DFT results

Calculations on Pt3Fr2Te4 (Fmmm, no. 69) with r2SCAN+rVV10 shifted to the HSE06 gap yield a calculated absorption onset relative to the band gap of 0.27 eV, an optical absorption edge at 10 μm⁻¹ (direct transitions only) of 2.37 eV, a 589 nm absorption coefficient due to k-conserving transitions of 2.6 per μm and an ideal PCE at 0.5 μm absorber thickness (direct transitions only) of 19.1 %. Calculations on Al3Co2Si (Fd-3m, no. 227) with r²SCAN yield an ε″ (interband, 0.5 eV) of 39, an ε″ (interband, 0.75 eV) of 65, an ε″ (interband, 1 eV) of 42, an ε″ (interband, 1.25 eV) of 37, an ε″ (interband, 1.5 eV) of 27 and an ε″ (interband, 2 eV) of 20. With r2SCAN+rVV10 shifted to the HSE06 gap, we obtain for Tl5I3Br2 (C2/m) a refractive index in the long-wavelength limit of 2.33, an optical permittivity ε_opt of 5.45, an optical constant n at 589 nm of 2.51, a static electronic birefringence of 0.017, a 589 nm birefringence of 0.021 and an optical absorption edge at 1 μm⁻¹ (direct transitions only) of 2.68 eV. With r2SCAN shifted to the HSE06 gap, we obtain for TbHoO2CN2 (P3m1, no. 156) (remark: 4f levels left out) an optical absorption edge at 1 μm⁻¹ (direct transitions only) of 5.95 eV, a calculated absorption onset relative to the band gap of 0.78 eV, an optical absorption edge at 10 μm⁻¹ (direct transitions only) of 6.29 eV, a 589 nm absorption coefficient due to k-conserving transitions of 0.00 per μm and an ideal PCE at 0.5 μm absorber thickness (direct transitions only) of 0.0 %. Calculations on LiAl(PO4)(OH) (P-1) with r²SCAN yield a ratio of bulk to shear moduli (K/G) of 1.41, a longitudinal wave velocity of 8.64 km s⁻¹, a S-wave velocity VS of 5.22 km s⁻¹, a Debye sound velocity vD of 5.77 km s⁻¹, a characteristic Debye temperature Θ of 828 K and a κ_min of 2.5 W/mK. With r2SCAN+U shifted to the HSE06 gap, we obtain for PaFeSr2O6 (Fm-3m, no. 225) a refractive index in the long-wavelength limit of 2.03, an optical permittivity ε_opt of 4.13, an optical constant n at 589 nm of 2.09, an Abbe value of 27, an optical absorption edge at 1 μm⁻¹ (direct transitions only) of 3.87 eV and a calculated absorption onset relative to the band gap of 0.27 eV. With r²SCAN, we obtain for SnZn2PtRh4 (P4/mmm, no. 123) an average QTAIM atomic volume of Rh of 15.9 Å3, an average QTAIM atomic volume of Pt of 16.8 Å3, an average QTAIM atomic volume of Zn of 10.8 Å3 and an average QTAIM atomic volume of Sn of 14.5 Å3. With r²SCAN, we obtain for BaLiClF2 (Cmcm, no. 63) an E above hull of 62 meV/atom, an energy of cohesion of 4.72 eV/atom and a theoretical density of 4.02 g/cm3. Calculations on Zn4AuIr3 (I4/mmm, no. 139) with r²SCAN yield a CIE L* of 79, a CIELAB a* (+ red, − green) of 0.00, a CIE 1976 b* coordinate of 2 and a C*ab of 2. Calculations on Ti4Mo5 (C2/m) with r²SCAN yield an ε″ (interband, 0.5 eV) of 130, an ε″ (interband, 0.75 eV) of 69, an ε″ (interband, 1 eV) of 45, an ε″ (interband, 1.25 eV) of 34, an ε″ (interband, 1.5 eV) of 31 and an ε″ (interband, 2 eV) of 27. With r²SCAN, we obtain for Zr3Ba8Sb4O24 (I4/mmm, no. 139) a K0 of 138 GPa. With r2SCAN+rVV10, we obtain for Cs4IrH6 (R-3c) an average partial charge on cesium by Bader partitioning of 0.63 e, an average partial charge on iridium by Bader partitioning of 0.10 e and an average partial charge on hydrogen by Bader partitioning of -0.44 e. Calculations on Hf2TaB6 (P6/mmm) with r²SCAN yield a volume-normalised absorption cross-section of a small spherical particle in water over 400–700 nm of 17 μm²/μm³ and a volume-normalised absorption cross-section of a small spherical particle in water over 700–1350 nm of 6.0 μm²/μm³. With r²SCAN, we obtain for ScCo6Ge6 (P-62m) a Sc-site Vzz of -2.01 ×10²¹ V/m², an EFG asymmetry (Sc) of 0.01, a Sc quadrupolar coupling magnitude of 10.7 MHz, a highest-frequency Sc NQR line of 2.30 MHz, a Co-site Vzz of 1.38 ×10²¹ V/m² and an EFG asymmetry (Co) of 0.32. With HSE06, we obtain for Ba3SmRhO6 (R-3c) (remark: 4f levels left out) a calculated smallest valence-to-conduction band separation at the same k-point of 3.79 eV. With HSE06, we obtain for FeTlCl4 (P21/m, no. 11) a highest Fe on-site moment magnitude within atom-centered spheres of 3.93 μB and a highest Cl on-site moment magnitude within atom-centered spheres of 0.14 μB. Calculations on CuCsF3 (I4/mcm, no. 140) with r2SCAN shifted to the HSE06 gap yield an optical absorption edge at 1 μm⁻¹ (direct transitions only) of 5.01 eV, a calculated absorption onset relative to the band gap of 0.10 eV, an optical absorption edge at 10 μm⁻¹ (direct transitions only) of 5.12 eV, a 589 nm absorption coefficient due to k-conserving transitions of 0.00 per μm and an ideal PCE at 0.5 μm absorber thickness (direct transitions only) of 0.0 %. Calculations on CrFe3Ca4O10 (P21/c, no. 14) with r2SCAN+U yield a ratio of bulk to shear moduli (K/G) of 2.25, a longitudinal wave velocity of 7.44 km s⁻¹, a S-wave velocity VS of 3.93 km s⁻¹, a Debye sound velocity vD of 4.40 km s⁻¹, a characteristic Debye temperature Θ of 567 K and a κ_min of 1.6 W/mK. Calculations on Fr3TlAs (Cmcm) with r2SCAN+rVV10 yield an ε″ (interband, 3 eV) of 6.1 and an ε″ (interband, 5 eV) of 2.2. Calculations on InZrIr2 (Pmmm, no. 47) with r²SCAN yield an In quadrupolar coupling magnitude of 102 MHz and a highest-frequency In NQR line of 15.5 MHz. Calculations on L12 Pd3Y with r²SCAN yield an ε″ (interband, 3 eV) of 23 and an ε″ (interband, 5 eV) of 11. With r²SCAN, we obtain for Al4Ag (I4/m, no. 87) a DOS at the Fermi level of 0.32 per eV per atom. Calculations on Ga2CuNiLa (P4/nmm, no. 129) with r²SCAN yield a R(450 nm) of 50 %, a R(550 nm) of 56 %, a R(633 nm) of 57 % and a R(650 nm) of 58 %. With r²SCAN, we obtain for PtPd6Ba2Si (C2/m, no. 12) a ΔEf of -0.6 eV/atom.